Computed values

cubic Sc2O3 (space group Ia-3, #206), Al_Sc, charge 0, on the Sc site with 6 O at 2.12 Å, atom: Sc with 6 O at 2.11 to 2.13 Å, 4.9 Å from the defect by HSE06 ΔSCF on r2SCAN geometries (remark: such values missed their lab check, which had only other elements) -> Sc 2p core-level shift relative to the same site in the perfect crystal 0.03 eV, Sc 2p binding energy minus its site-averaged value in the defect-free lattice 0.12 eV